Simulation summary

the gas-phase dissociative electron attachment e⁻ + SiO(OH) → Si(OH) + O⁻; PBE0-D3(BJ)//ωB97X-D3(BJ) (remark: not checked against measurements); thermochemical onset at 0 K: 4.22 eV